Computed values

Task: estimate the PBE result for silicon at the nitrogen position in zinc-blende gallium nitride (1 in 16).
Answer: calculated largest Eg near the Fermi energy 0.472 eV and calculated energy separation between the highest filled and lowest empty states 0.000 eV
In experiments on undoped GaN (zincblende, F-43m), the band gap is 3.27 eV (direct).

Task: estimate the PW91 result for the (11-20) surface of AgAuSSe (R3m) (4.0 Å film) (remark: doubtful: it includes the strain energy of another functional's geometry).
Answer: surface energy σ 0.05 J/m^2

Q: What does LDA give for a two-dimensional crystal of 1T-titanium diselenide (1 layer)?
A: The E_vac − EF is 5.58 eV.

Q: What does rev-vdW-DF2 give for a sheet of rucklidgeite (PbBi2Te4) (R-3m) (1 layer)?
A: The EA is 4.54 eV.

Q: What does PET-OMAD-S+D3(BJ) (machine-learned potential) give for BiSb₃Se₂TeS₃ (Cm)?
A: The formation energy from the elements is -0.28 eV atom⁻¹.

Task: estimate the HSEsol result for a (101̄0)-oriented Al₆C₃SeS₂ surface (P31m) (5.2 Å film).
Answer: ionization energy 4.99 eV

Task: estimate the PBE result for a neutral vacancy on the titanium sublattice in Ti₂Cd (I4/mmm) (27-atom cell, Ti-rich).
Answer: formation energy E_f 2.59 eV

Task: estimate the PBE result for Al substituting for Mn in a sheet of MnBi2Te4 (1 in 4).
Answer: ΔE_sub -0.31 eV

Task: estimate the r2SCAN result for sulfur at the tellurium position (next to 3 Bi) in a sheet of GeBi₂Te₄ (1 in 16) (remark: doubtful).
Answer: ionization energy 4.89 eV

Task: estimate the LDA result for germanium at the gallium position (next to 1 In and 3 Se) in ordered In₀.₂₅Ga₀.₇₅Se₀.₅S₀.₅ (P3m1) (16.7% Ge).
Answer: calculated energy separation between the highest filled and lowest empty states 0.000 eV

Q: What does PBE+D4 give for the (010) surface of In3AsSb2 (Imm2) (20.3 Å film)?
A: The ionization energy is 4.53 eV.

Q: What does rev-vdW-DF2 give for oxygen at the nitrogen position in HfNbCN (R3m) (14.3% O)?
A: The density of states within about 0.4 eV of the Fermi energy is 0.314 states/eV per atom.